First-principles data

## B4P2AsSb [No. 115], v(As)^{0} defect, 32-atom cell, from the pure elements
PET-OMat-S (machine-learned potential) results
formation energy E_f: 5.28 eV

## ZrHfCS [No. 160]
DFT (PBEsol) results
DOS within ~0.4 eV of EF: 0.166 states/eV per atom

## Li2PbI4 (lithium lead iodide) [No. 2]
DFT (PBEsol) results
ρ_calc: 5.141 g/cm^3
mean nearest-neighbor separation: 2.920 Å
mean separation ⟨d⟩ between lead and its 6 closest neighbors: 3.202 Å

## CaSrPI [No. 160], La(Ca) defect, 1 in 7
DD-RSH-CAM results
theoretical highest occupied to lowest unoccupied eigenvalue gap: 0.000 eV